Task: estimate the DFT (r2SCAN) result for a (010) slab of Mg$_2$Pt$_3$Pd$_8$ (space group No. 2) (11.8-Å-thick slab).
Answer: average nearest-neighbor distance 2.705 angstrom, extent of the slab's atomic coordinates along the surface normal 11.11 angstrom and shortest interatomic distance 2.660 angstrom

Task: estimate the DFT (r2SCAN) result for a (110) slab of Mg$_4$Sc$_5$Al (space group No. 123) (5.0-Å-thick slab).
Answer: average nearest-neighbor distance 2.993 angstrom, extent of the slab's atomic coordinates along the surface normal 3.522 angstrom and shortest interatomic distance 2.953 angstrom

Task: estimate the DFT-PBEsol result for a (001) slab of Mn$_3$Co$_2$ (space group No. 15) (5.8-Å-thick slab) (remark: doubtful).
Answer: average nearest-neighbor distance 2.263 angstrom, extent of the slab's atomic coordinates along the surface normal 4.904 angstrom and shortest interatomic distance 2.174 angstrom

Q: What does DFT (r2SCAN) give for the (100) surface of TiWO3 (space group C2/m) (20.8 Å film)?
A: The average nearest-neighbor distance is 1.982 angstrom, the extent of the slab's atomic coordinates along the surface normal is 20.87 angstrom and the shortest interatomic distance is 1.788 angstrom.

Q: What does hybrid DFT (HSE06) give for a (100) slab of Cs$_2$YbCl$_4$ (space group No. 139) (10.6-Å-thick slab)?
A: The average nearest-neighbor distance is 2.935 angstrom, the extent of the slab's atomic coordinates along the surface normal is 8.618 angstrom and the shortest interatomic distance is 2.687 angstrom.

Q: What does DFT-PBEsol give for a (10-11)-oriented film of Ti$_4$Mo$_3$ (roughly 11 Å in thickness, a {433} face of the cubic parent, outermost titanium substituted with tantalum)?
A: The average nearest-neighbor distance is 2.629 angstrom, the distance between the outermost atomic planes is 10.35 angstrom and the nearest-neighbour distance from a substitution site to the rest of the slab is 2.589 angstrom.

Task: estimate the DFT (r2SCAN) result for a (10-10) slab of Co$_2$Ga$_2$Ge (space group No. 164) (6.8-Å-thick slab).
Answer: average nearest-neighbor distance 2.357 angstrom, extent of the slab's atomic coordinates along the surface normal 5.609 angstrom and shortest interatomic distance 2.268 angstrom

Q: What does DFT-PBEsol give for a (110) slab of rock-salt plutonium monobismuthide (11.1-Å-thick slab) (remark: not the ground state)?
A: The average nearest-neighbor distance is 3.124 angstrom, the extent of the slab's atomic coordinates along the surface normal is 9.136 angstrom and the shortest interatomic distance is 3.083 angstrom.

Q: What does DFT-PBEsol give for the (10-10) surface of URuGa (space group P-62m) (5.8 Å film)?
A: The average nearest-neighbor distance is 2.610 angstrom, the extent of the slab's atomic coordinates along the surface normal is 4.457 angstrom and the shortest interatomic distance is 2.517 angstrom.

Task: estimate the hybrid DFT (HSE06) result for a (110) slab of WAlO$_4$ (space group No. 12) (14.5-Å-thick slab).
Answer: average nearest-neighbor distance 1.867 angstrom, extent of the slab's atomic coordinates along the surface normal 13.43 angstrom and shortest interatomic distance 1.811 angstrom

Task: estimate the DFT-PBEsol result for a (001)-oriented film of VPt$_3$ (approximately 9 Å in thickness, {0001}-oriented in the parent hexagonal frame, palladium in place of the outermost platinum).
Answer: average nearest-neighbor distance 2.609 angstrom, distance between the outermost atomic planes 6.691 angstrom and nearest-neighbour distance from a substitution site to the rest of the slab 2.666 angstrom

Task: estimate the DFT (r2SCAN) result for the (001) surface of CeRu4Sn6 (space group I-42m) (14.6 Å film).
Answer: average nearest-neighbor distance 2.616 angstrom, extent of the slab's atomic coordinates along the surface normal 13.66 angstrom and shortest interatomic distance 2.539 angstrom